Computed values

compound, space group, method, magnitude of the Bi quadrupole coupling constant [MHz], highest zero-field quadrupole resonance frequency of the Bi nuclei [MHz]
intermetallic Sc₅Co₂Bi, I4/mcm, r²SCAN, 146, 23.9